Calculated properties

crystal & space group & functional & result \\
\hline
AlV$_2$O$_4$ & I4$_1$/amd & r2SCAN+U & mean Bader charge (Al) 2.56 e; mean Bader charge (V) 1.74 e; mean Bader charge (O) -1.51 e \\
V$_4$Mo$_3$Ru & P4/mmm & r²SCAN & mean Bader charge (V) 0.78 e; mean Bader charge (Mo) -0.55 e; mean Bader charge (Ru) -1.44 e \\
Tl2Ag2ThS4 & C2/m & r2SCAN+rVV10 & mean Bader charge (Tl) 0.62 e; mean Bader charge (Ag) 0.31 e; mean Bader charge (Th) 2.32 e; mean Bader charge (S) -1.04 e \\
VMo2Pd8 & C2/m & r²SCAN & mean Bader charge (V) 1.27 e; mean Bader charge (Mo) 0.81 e; mean Bader charge (Pd) -0.36 e \\
AgCd$_5$Cl$_{12}$ & C2/m & r2SCAN+rVV10 & mean Bader charge (Ag) 0.85 e; mean Bader charge (Cd) 1.21 e; mean Bader charge (Cl) -0.58 e \\
cubic CsMnCl$_3$ & - & r2SCAN+U+rVV10 & mean Bader charge (Cs) 0.87 e; mean Bader charge (Mn) 1.47 e; mean Bader charge (Cl) -0.78 e \\
LaMgSn & P6$_3$/mmc & r²SCAN & mean Bader charge (La) 1.29 e; mean Bader charge (Mg) 1.03 e; mean Bader charge (Sn) -2.32 e \\
Ir$_6$CuGa$_5$ & Cmmm & r²SCAN & mean Bader charge (Ir) -0.81 e; mean Bader charge (Cu) 0.35 e; mean Bader charge (Ga) 0.91 e \\
Ca$_2$Ni$_3$ & Immm & r²SCAN & mean Bader charge (Ca) 1.27 e; mean Bader charge (Ni) -0.85 e \\
LaAlBi$_2$ & P6/mmm & r2SCAN+rVV10 & mean Bader charge (La) 1.48 e; mean Bader charge (Al) 0.29 e; mean Bader charge (Bi) -0.88 e \\
Sr$_2$CdBr$_6$ & P-3 & r2SCAN+rVV10 & mean Bader charge (Sr) 1.61 e; mean Bader charge (Cd) 1.11 e; mean Bader charge (Br) -0.72 e \\
Sr3CaCu2O6 & Cm & r2SCAN+U & mean Bader charge (Sr) 1.55 e; mean Bader charge (Ca) 1.57 e; mean Bader charge (Cu) 0.95 e; mean Bader charge (O) -1.36 e \\
BaAg$_2$Al & P6$_3$/mmc & r²SCAN & mean Bader charge (Ba) 1.25 e; mean Bader charge (Ag) -0.97 e; mean Bader charge (Al) 0.70 e \\
CuZn$_5$ & Cm & r²SCAN & mean Bader charge (Cu) -0.17 e; mean Bader charge (Zn) 0.03 e \\
C$_{12}$H$_{19}$N$_3$O$_4$ & Pc & r2SCAN+rVV10 & mean Bader charge (C) 0.27 e; mean Bader charge (H) 0.14 e; mean Bader charge (O) -0.92 e; mean Bader charge (N) -0.75 e \\
Y3GaAl2 & P-3m1 & r²SCAN & mean Bader charge (Y) 1.37 e; mean Bader charge (Ga) -1.48 e; mean Bader charge (Al) -1.31 e \\
MgSeO$_4$ & Pnma & r²SCAN & mean Bader charge (Mg) 1.79 e; mean Bader charge (Se) 3.04 e; mean Bader charge (O) -1.21 e \\
SrCaAuZn & Amm2 & r²SCAN & mean Bader charge (Sr) 1.30 e; mean Bader charge (Ca) 1.33 e; mean Bader charge (Au) -1.70 e; mean Bader charge (Zn) -0.93 e \\
Mg$_2$MnAsO$_6$ & P1 & r2SCAN+U & mean Bader charge (Mg) 1.76 e; mean Bader charge (Mn) 1.84 e; mean Bader charge (As) 2.84 e; mean Bader charge (O) -1.37 e \\
ordered Ba$_{0.25}$Sr$_{0.75}$Te & Pm-3m & r2SCAN+rVV10 & mean Bader charge (Ba) 1.38 e; mean Bader charge (Sr) 1.50 e; mean Bader charge (Te) -1.47 e \\
CdFeTi(PO$_4$)$_3$ & R3c & r2SCAN+U & mean Bader charge (Cd) 1.47 e; mean Bader charge (Fe) 2.09 e; mean Bader charge (Ti) 2.50 e; mean Bader charge (P) 3.90 e; mean Bader charge (O) -1.48 e \\
SrRhZn$_2$ & Cmcm & r²SCAN & mean Bader charge (Sr) 1.35 e; mean Bader charge (Rh) -1.14 e; mean Bader charge (Zn) -0.10 e \\
TaPt$_6$In & P4/mmm & r²SCAN & mean Bader charge (Ta) 1.90 e; mean Bader charge (Pt) -0.50 e; mean Bader charge (In) 1.08 e \\
Y$_6$ZnS$_5$ & C2/m & r²SCAN & mean Bader charge (Y) 1.72 e; mean Bader charge (Zn) -2.10 e; mean Bader charge (S) -1.65 e \\